DFT results

Compound, Symmetry, System, Method, Remark, Result
4H-carborundum, -, "S_C, 4H polytype, charge 0, on the C site with 4 Si at 1.88 to 1.90 Å, atom: S with 4 Si at 2.16 to 2.49 Å, part of the defect", r2SCAN ΔSCF, "such values missed their lab check, which had only other elements", ΔEB(S 2p) relative to S_C (q = +2) -1.43 eV; S 2p initial-state CLS vs. S_C (q = +2) -1.42 eV; core-hole screening contribution to the S 2p binding-energy shift with respect to substitutional S_C with charge +2 -0.01 eV
2H-moly disulfide, -, "F_S, 2H polytype, at the measured lattice, charge -1, atom: S with 3 Mo at 2.39 to 2.43 Å, 3.5 Å from the defect", HSE06 ΔSCF on r2SCAN geometries, "such values missed their lab check, which had only other elements", S 2p BE shift vs. pristine crystal -0.59 eV
α-quartz silicon(IV) oxide, P3_221, "Vac_Si-S_O, charge +2, atom: S with 3 O at 1.54 to 1.57 Å, part of the defect", r2SCAN ΔSCF, "such values missed their lab check, which had only other elements; an unsure alignment", ΔEB(S 2p) relative to S_O (q = 0) 8.43 eV; S 2p initial-state CLS vs. S_O (q = 0) 7.94 eV
2H-tungsten(IV) sulfide, -, "H_i-N_S, 2H polytype, at the measured lattice, charge 0, atom: S with 3 W at 2.40 to 2.42 Å, 3.1 Å from the defect", PBEsol ΔSCF on r2SCAN geometries, "such values missed their lab check, which had only other elements", S 2p BE shift vs. pristine crystal -0.04 eV
zincite (zinc monoxide), -, "S_O-Ag_Zn, charge -1, atom: S with 3 Zn at 2.22 to 2.23 Å and 1 Ag at 2.45 Å, part of the defect", r2SCAN ΔSCF, "such values missed their lab check, which had only other elements", ΔEB(S 2p) relative to S_O (q = 0) -0.69 eV; S 2p initial-state CLS vs. S_O (q = 0) -0.58 eV; core-hole screening contribution to the S 2p binding-energy shift with respect to substitutional S_O with charge 0 -0.11 eV